First-principles data

| compound | case | functional | remark | standard Gibbs free energy change at 25 °C [kJ mol⁻¹] |
|---|---|---|---|---|
| aqueous conversion of [Al(C10H12N2O8)]⁻ (distorted octahedral, singlet, ligand bound by 2 amine N and 4 carboxyl O) to [Al(C10H12N2O8)(H2O)]⁻ (octahedral, singlet, ligand bound by 2 amine N and 3 carboxyl O) | balanced by liquid water; ligand, in any protonation state: ethylenediaminetetraacetate | ωB97M-V/SMD//B3LYP-D4 with no outer waters | not checked against measurements | 25.8 |
| the aqueous conversion of [Ni(C6H5O7)(H2O)3]⁻ (octahedral, triplet, ligand bound by 1 alcohol OH and 2 carboxyl O, protonated at coordinated alcohol O) to [Ni(C6H5O7)(H2O)4]⁻ (octahedral, triplet, ligand bound by 1 alcohol OH and 1 carboxyl O, protonated at coordinated alcohol O) | balanced by liquid water; ligand, in any protonation state: citrate | ωB97M-V/SMD//B3LYP-D4 with no outer waters | not checked against measurements | 32.6 |
| aqueous conversion of [Cu(NO3)(H2O)3] (tetrahedral, singlet, ligand bound by 1 O) to [Cu(NO3)(H2O)] (linear, singlet, ligand bound by 1 O) | balanced by liquid water; ligand, in any protonation state: nitrate | r2SCAN-D4/SMD//B3LYP-D4 with no outer waters | not checked against measurements | -7.1 |
| the aqueous conversion of [Ru(C2H4N4)(H2O)5]³⁺ (octahedral, doublet, ligand bound by 1 ring N, protonated at ring N) to [Ru(C2H5N4)(OH)(H2O)4]³⁺ (octahedral, doublet, ligand bound by 1 ring N, protonated at ring N ×2) | balanced by liquid water; ligand, in any protonation state: 3-amino-1,2,4-triazole | ωB97M-V/SMD//B3LYP-D4 with no outer waters | not checked against measurements | 4.7 |
| aqueous conversion of [B(HO2)(OH)3]⁻ (tetrahedral, singlet, ligand bound by 1 O, protonated at O) to [BO(HO2)(OH)]⁻ (trigonal planar, singlet, ligand bound by 1 O, protonated at O) | balanced by liquid water; ligand, in any protonation state: peroxide | LC-ωPBE-D3(BJ)/SMD//B3LYP-D4 with no outer waters | not checked against measurements | 18.3 |
| the aqueous conversion of [Cu(C3H3NS)(H2O)3]⁺ (distorted tetrahedral, singlet, ligand bound by 1 ring N) to [Cu(C3H3NS)(H2O)2]⁺ (T-shaped, singlet, ligand bound by 1 ring N) | balanced by liquid water; ligand, in any protonation state: thiazole | ωB97M-V/SMD//B3LYP-D4 with no outer waters | not checked against measurements | -7.9 |
| aqueous conversion of [TeO2(HO2)(OH)3]²⁻ (octahedral, singlet, ligand bound by 1 O, protonated at O) to [TeO3(HO2)(OH)]²⁻ (trigonal bipyramidal, singlet, ligand bound by 1 O, protonated at O) | balanced by liquid water; ligand, in any protonation state: peroxide | PBE0-D3(BJ)/SMD//B3LYP-D4 with no outer waters | not checked against measurements | 8.8 |
| aqueous conversion of [In(C2H7NO)(OH)(H2O)3]²⁺ (distorted octahedral, singlet, ligand bound by 1 alcohol OH and 1 amine N, protonated at coordinated alcohol O) to [In(C2H8NO)(OH)2(H2O)3]²⁺ (octahedral, singlet, ligand bound by 1 alcohol OH, protonated at amine N and coordinated alcohol O) | balanced by liquid water; ligand, in any protonation state: ethanolamine | LC-ωPBE-D3(BJ)/SMD//B3LYP-D4 with no outer waters | not checked against measurements | 14.1 |
| aqueous conversion of [Pb(H2O)6]²⁺ (distorted pentagonal pyramidal, singlet) to [Pb(H2O)5]²⁺ (square pyramidal, singlet) | mass-balanced with liquid-phase water | r2SCAN-D4/SMD//B3LYP-D4 with no outer waters | not checked against measurements | -2.1 |
| the aqueous conversion of [Cu(C3H4N2)2]⁺ (linear, singlet, ligand bound by 2 ring N, protonated at ring N ×2) to [Cu(C3H4N2)2(H2O)]⁺ (T-shaped, singlet, ligand bound by 2 ring N, protonated at ring N ×2) | balanced by liquid water; ligand, in any protonation state: pyrazole | LC-ωPBE-D3(BJ)/SMD//B3LYP-D4 with no outer waters | not checked against measurements | 11.8 |
| aqueous conversion of [Ag(H2O)5]⁺ (trigonal bipyramidal, singlet) to [Ag(H2O)3]⁺ (trigonal planar, singlet) | mass-balanced with liquid-phase water | ωB97M-V/SMD//B3LYP-D4 with no outer waters | not checked against measurements; a structure keeps a stray imaginary mode | -5.5 |
| the aqueous conversion of [Ca(C2H6O7P2)(H2O)5] (capped trigonal prismatic, singlet, ligand bound by 2 phosphoryl O, protonated at alcohol O and phosphoryl O ×2) to [Ca(C2H6O7P2)(H2O)6] (dodecahedral, singlet, ligand bound by 2 phosphoryl O, protonated at alcohol O and phosphoryl O ×2) | balanced by liquid water; ligand, in any protonation state: 1-hydroxyethane-1,1-diphosphonate | PBE0-D3(BJ)/SMD//B3LYP-D4 with no outer waters | not checked against measurements | 7.0 |